Formula; Space group; System; Method; Result
Fe3CoPt2; P2/m; -1.2% biaxial strain parallel to (010); GGA-PBEsol; "longest Pt–neighbour distance in the first coordination sphere 2.983 angstrom; ε⊥ (normal to the (010) plane) 1.240 %"
C16H4F6P2Se2; P-1; -; LDA; calculated bandgap energy 1.46 eV
Ti2In; Cmcm; -; HSE; heat of formation -0.17 eV per atom
famatinite (Cu3SbS4); -; -; PBEsol+D3; DOS within ~0.2 eV of EF 0.207 states/eV per atom
SrCuSe2; Cmcm; -; MACE-MPA-0 (machine-learned potential); lowest zone-center optical phonon frequency (negative if imaginary) 25.53 1/cm
Cd6LaSc; P4/mmm; -; LAK; DOS within ~0.2 eV of EF 0.367 states/eV per atom
Mo15Sn2Se19; R-3c; -; r²SCAN; "unit-cell parameter a 9.759 angstrom; lattice constant c 58.58 angstrom; mass density 6.551 g/cm³; mean nearest-neighbour distance 2.574 angstrom; minimum first-shell distance around Se 2.535 angstrom; longest Se–neighbour distance in the first coordination sphere 2.763 angstrom"
FeCuP2O6; R3; -; PET-OMat-S (machine-learned potential); lowest zone-center optical phonon frequency (negative if imaginary) -61.02 1/cm
TaNb3S8; Imm2; at 4.5 GPa; r²SCAN+D3(BJ); "longest S–neighbour distance in the first coordination sphere 2.469 angstrom; relative volume change -7.639 %"
Ti3Co2NiSi3; Cm; +0.75% biaxial strain in the (001) plane; SevenNet-0 (machine-learned potential); cell volume per atom 14.7 Å³/atom
chalcopyrite zinc tin phosphide; I-42d; +3% biaxial strain parallel to (110); PBEsol+D3; cell volume per atom 23.0 Å³/atom
Sc8Pt4Cu2ZnCd; P2/m; -0.8% biaxial strain parallel to (001); optPBE-vdW; DOS within ~0.4 eV of EF 0.679 states/eV per atom